Calculated properties

Q: What does HSE06-D3(BJ)//r2SCAN+rVV10 with a CCSD(T) cluster correction give for the etch step (*N)2(*NH)Si(OH) + HF(g) → (*N)2SiF(OH)···*NH2 (HF adding across the Si-N back bond (to *NH), with a neighbouring group of the surface as the proton's relay) on β-Si3N4(0001) surface with 6.0 OH groups and 6.0 NH groups per nm² (simulation box with 1.50 nm² in-plane area) (remark: not checked against measurements; the surface is metastable, as it has a lower form)?
A: The adsorption energy E_ads before reaction (negative = exothermic) is -0.39 eV and the relative energy of the product (separated reactants = 0) is 0.52 eV.

Task: estimate the PBEsol ΔSCF on r2SCAN+rVV10 geometries result for a C atom (bonded to H, 2 C and Ru; one of 4 alike) of intact adsorbed (benzene)(1,3-cyclohexadiene)ruthenium on clean (110) surface of molybdenum (0.89 nm⁻² coverage) (remark: its lab check passed, but had no case like this; partly dissociated, with a bond stretched by over 18%).
Answer: Fermi-referenced C 1s XPS binding energy calibrated to a single measured peak 284.61 eV

Q: What does HISS give for Y on La's site in hexagonal La2O3 (P-3m1) (net spin 0 μB at charge 0 and 1 μB at charge -1) (remark: from an extrapolated curve; such barriers missed their lab check, and real ones can be far lower)?
A: The classical barrier for electron capture at charge state 0 (configuration-coordinate diagram) is 0.19 eV and the non-radiative electron-capture barrier by Marcus theory, starting from charge state 0 is 0.20 eV.

Task: estimate the harmonic transition-state theory on RPBE//rev-vdW-DF2 result for the reaction Ti(C2H5)CpCl2* + H* → TiCpCl2* + C2H6* on Al-terminated γ-TiAl(110) (remark: the barrier may be far too high, as the path may not begin at the reactant's lowest pose).
Answer: log10(k_f/s⁻¹) at 200 °C, per site at unit coverages 0.2, log10(k_f/s⁻¹) at 300 °C, per site at unit coverages 2.5 and log10(k_f/s⁻¹) at 400 °C, per site at unit coverages 4.1

Task: estimate the LC-ωPBE-D3(BJ)/SMD//B3LYP-D4 result for Si–H bond cleavage in Si(OH)F2-H by HF2⁻ in aqueous solution (plus 3 explicit H2O, etchant conc. 1 M, proceeding associatively on a path other than the lowest found) (remark: this method missed its lab check).
Answer: Gibbs free energy barrier at 25 °C (largest rise from the reactants or any preceding minimum) 54.9 kJ mol⁻¹

Task: estimate the optB88-vdW//rev-vdW-DF2 result for the reaction Co(CH3N(CH3)CH2CHN(CH3)CH3)Cl* → Co(CH3N(CH3)CH2CHN(CH3)CH3)* + Cl* on Co(0001) (remark: the same calculation in rev-vdW-DF2 missed its lab check).
Answer: activation barrier relative to the adsorbed reactant 0.12 eV

Task: estimate the scalar-relativistic MP2 result for a single gas-phase pair of neutral O and Tc atoms (lowest-lying state found, classical elastic scattering, repulsive part of the interaction, vs. relative kinetic energy) (remark: not checked against measurements).
Answer: momentum-transport cross section for collisions at 100 eV 2.44 Å², momentum-transport cross section for collisions at 300 eV 1.55 Å² and momentum-transport cross section for collisions at 1000 eV 0.802 Å²

Q: What does optB88-vdW//rev-vdW-DF2 give for the Ta(NH2)Br adsorbate on an ε-TaN(10-11) slab with N termination (remark: the same calculation in rev-vdW-DF2 missed its lab check)?
A: The E_form using solid Ta and HBr, NH3 and H2 gases as references is -3.47 eV.

Task: estimate the r2SCAN result for an extra K atom in organosilicate glass (SiCOH) with one methyl group to each Si (charge +1, Fermi level at mid-gap, mean over cells' lowest sites) (remark: not checked against measurements; the glass is a bond-switching model).
Answer: solution energy relative to bulk K -1.41 eV and solution energy (atomic K reference) -2.25 eV

Q: What does r2SCAN give for B in an interstitial position in Rh (Fm-3m) (energetically preferred site, B with 6 neighboring Rh)?
A: The ħω_min of the three B normal modes (frozen host) is 78 meV, the intermediate ħω of the three localized B modes in a rigid host lattice is 78 meV and the highest B vibrational frequency ħω in the rigid-lattice approximation is 78 meV.

Q: What does r2SCAN+rVV10 on rescaled rev-vdW-DF2 geometries give for the Si-terminated IrSi(011) surface with one Si atom at 1.5 Å depth replaced by Mg (axis convention b < a < c) (remark: the same calculation in rev-vdW-DF2 missed its lab check on pure metals; reference state: a whole plane shifted sideways, so it may depend on the slab's size)?
A: The segregation energy relative to the equivalent site 4.5 Å below the surface (negative if this site is favored) is 0.07 eV.

Task: estimate the r2SCAN+rVV10 result for SiH3Cl adsorbed on Si(100)-(2×1) with one OH and one H per dimer, all OH on the same side of the row (adsorbed without dissociation, 0.85/nm²).
Answer: total Bader charge summed over the adsorbate atoms, net of nuclear charge 0.00 e and adsorption-induced vacuum level shift 0.21 eV